Calculated properties

[r2SCAN+rVV10] wurtzite gallium antimonide(10-10) surface, GaSb-terminated, with GaSb beneath: surface formation energy = 0.6 J m-2
[DFT (r2SCAN)] Sc7Te (Cmcm), (010) surface, ending in 2 Sc over Sc2Te: surface formation energy = 1.2 J m-2
[DFT (r2SCAN)] hexagonal rhodium monoboride(0001) surface, terminated by a half-occupied layer of Rh, with B beneath: surface formation energy = 2.6 J m-2
[DFT (r2SCAN)] CaIrIn2Ga2(001) surface (#51), Ca-terminated, with 2 In beneath: surface formation energy = 0.9 J m-2
[r2SCAN+rVV10] BaCa2Se3(10-10) surface (#164), terminated by Se (out of CaSe), with Ca (out of CaSe) and BaSe beneath: surface formation energy = 1.0 J m-2
[DFT (r2SCAN)] Sc5O2 (C2/c), (510) surface, ending in O over 5 Sc: surface formation energy = 1.2 J m-2
[DFT (r2SCAN)] KLYF(11-1) surface (#14), terminated by 2 F, with K beneath: surface formation energy = 0.4 J m-2
[DFT (r2SCAN)] Hf5Ge3(10-11) surface (#193), terminated by a half-occupied layer of Hf, with Ge beneath: surface formation energy = 2.0 J m-2
[DFT (r2SCAN)] lead fluoride(111) surface (#225), F-terminated, with Pb beneath: surface formation energy = 0.3 J m-2
[DFT (r2SCAN)] CdGeN2 (I-42d), (101) surface, ending in half a plane of N over Cd: surface formation energy = 1.8 J m-2
[r2SCAN+U] Mn4B2S6O25(0001) surface (#147), Mn-terminated, with 3 O beneath: surface formation energy = 0.5 J m-2
[r2SCAN+U] NiMnSc2O6 (P21/c), (010) surface, ending in O over O and Sc: surface formation energy = 1.7 J m-2